Calculated properties

| Formula | Symmetry | System | Theory | Remark | Result | expt. |
|---|---|---|---|---|---|---|
| KAsSe2 | #9 | I substituting for Se (site 2 of 4), 1 of 16 replaced | GGA-PBEsol | - | cell length a 7.807 angstrom; lattice parameter b 10.54 angstrom; cell parameter along the c axis 12.57 angstrom; lattice volume change on a per-atom basis 0.818 % | - |
| Ge3C2 | I-4m2 | - | r²SCAN | - | cell length a 3.371 angstrom; cell parameter along the c axis 24.12 angstrom | - |
| Y5CS5 | #2 | neutral Y monovacancy (site 3 of 3), supercell of 33 atoms | HSE | - | mean density of states in a window of roughly ±0.4 eV centred on EF 0.004 states/eV per atom | - |
| LaPtSbO6 | P312 | (11-20) surface, 7.9 Å film | vdW-DF2 | doubtful: it includes the strain energy of another functional's geometry | γ_surf 1.44 J/m2 | - |
| pyrochlore-type indium disilicate | - | Sb substituting for Si, 1 of 8 replaced | HSE | - | substitution energy 6.22 eV | - |
| CsRbNa2Se2 | P4mm | neutral Na interstitial, 24-atom cell, from the pure elements | SCAN | doubtful: it includes the strain energy of another functional's geometry | defect formation enthalpy ΔHf 2.08 eV | - |
| NiMgP | #129 | Ca substituting for Mg, 1 of 16 replaced | rev-vdW-DF2 | - | mean density of states in a window of roughly ±0.4 eV centred on EF 0.554 states/eV per atom | - |
| Sc8C3N | #166 | neutral Sc monovacancy (next to 3 C), pure-element reservoirs, 24-atom supercell | GGA-PBEsol | - | defect formation enthalpy ΔHf 4.47 eV | - |
| WTaS2Se2 | #160 | neutral W monovacancy, supercell of 24 atoms | r²SCAN+rVV10 | - | average outward relaxation of the first-neighbor shell around the defect 0.033 angstrom; largest displacement of a host atom 0.131 angstrom | - |
| americium(III) chloride (AmCl3) | #176 | (0001) face, 4.1 Å slab | HSE | doubtful: it includes the strain energy of another functional's geometry | γ_surf -0.06 J/m2 | - |
| FeZrSb | #186 | - | PET-OMat-S (machine-learned potential) | - | volume per atom 18.6 Å³/atom | - |
| Na | Im-3m | (111) surface, 14.5 Å film | GGA-PBEsol | - | γ_surf 0.28 J/m2 | Na (Im-3m): mean surface energy 0.28 J/m² |
| TaNb2VC4 | #123 | W substituting for Nb, 1 of 8 replaced | r²SCAN+SOC | - | substitution energy 1.58 eV | - |
| Sn3GaAg12 | #123 | neutral Ag monovacancy (site 1 of 5), pure-element reservoirs, 32-atom supercell | r²SCAN+SOC | doubtful: it includes the strain energy of another functional's geometry | defect formation enthalpy ΔHf 0.73 eV | - |
| Pb2TaRuO6 | R-3 | - | r²SCAN+rVV10 | - | magnetic moment per atom 0.10 Bohr magnetons per atom | - |
| GaRuSr4O8 | #65 | neutral Ga self-interstitial, supercell of 28 atoms | HSE | not the ground state | net spin magnetization integrated over the cell 3 Bohr magnetons | - |
| In2Ba3O5Cl2 | #139 | neutral Cl monovacancy, supercell of 24 atoms | r²SCAN+D3(BJ)-ATM | doubtful | net spin magnetization integrated over the cell 0.375 Bohr magnetons; highest spin magnetic moment among all atomic sites 0.015 Bohr magnetons | - |
| Al2B6N5P3 | #156 | Se substituting for P (site 1 of 3), dopant: Se, 8.33% | GGA-PBEsol | doubtful | net spin magnetization integrated over the cell 0.102 Bohr magnetons; highest spin magnetic moment among all atomic sites 0.001 Bohr magnetons | - |
| Hg8Se3STe4 | #5 | - | DFT-LDA | - | enthalpy of formation -0.19 eV per atom | - |
| PtNi5PdGe4 | #156 | In substituting for Ge (8-fold site), 1 of 12 replaced | r²SCAN | - | cell length a 3.944 angstrom; cell parameter along the c axis 11.16 angstrom; average distance from the impurity site to the 8 nearest atoms 2.659 angstrom; lattice volume change on a per-atom basis 1.010 % | - |
| Co2Pt2Ni7 | C2/m | (100) surface, 11.4 Å film | PET-OMat-S (machine-learned potential) | - | γ_surf 2.56 J/m2 | - |
| Ge11C | #5 | - | PET-MAD-S 1.6 (machine-learned potential) | - | VRH shear modulus G 44.12 GPa; Hill-averaged Young's modulus 107.5 GPa; Voigt-Reuss-Hill Poisson ratio ν_VRH 0.218; hardness (Vickers, empirical estimate) 6.662 GPa; polycrystalline longitudinal elastic wave velocity vl 4.571 km s⁻¹; transverse elastic wave velocity in the polycrystal 2.746 km s⁻¹ | - |
| Ti3MoRu2 | P4/mmm | (110) surface, 8.7 Å film | HSE | doubtful: it includes the strain energy of another functional's geometry | γ_surf 2.81 J/m2 | - |
| (100) Ag2S3 surface | #43 | 15.0 Å slab | GGA-PBEsol | - | γ_surf 0.49 J/m2 | - |